Computed values

K2CaC2O6 (R-3m) (-3% biaxial strain in the (0001) plane) was studied in DFT-r2SCAN (remark: doubtful), where its hole mass (harmonic mean over directions) equals 2.083 m_e.
Within DFT-PBE, SiGe (P2/c) (+1.5% biaxial strain in the (001) plane) is found to have a longest distance from Si to its first shell of neighbours of 2.814 Å and a strain normal to the (001) plane of -0.639 %.
Within DFT-PBEsol, Zn2SnSiO6 (R3) is found to have a volume of 10 Å³/atom.
Within PET-OMAD-S (machine-learned potential), InAl2P2As (Imm2) is found to have a volume of 23 Å³/atom.
Co3Ni5Ge2Si2 (P3m1) was studied in DFT-PBEsol, where its density equals 8.538 g/cm³, its mean distance to the nearest neighbour equals 2.318 Å, its lattice constant a equals 3.901 Å, its lattice constant c equals 9.911 Å and its mean distance from the Co site to its first shell of neighbours equals 2.517 Å.
Within PET-OMat-S (machine-learned potential), CoGe2 (P-3m1) is found to have a volume of 15 Å³/atom.
Within DFT (LDA), PtAuCuAl (Pmmm) (under 9 GPa pressure) is found to have a volume of 13 Å³/atom.
Within DFT-PBE, AuScTe2 (R3m) is found to have a density of 6.020 g/cm³, a mean distance to the nearest neighbour of 2.772 Å, a lattice constant a of 4.497 Å, a lattice constant c of 23.49 Å and a mean distance from the Sc site to its 4 nearest neighbours of 2.845 Å.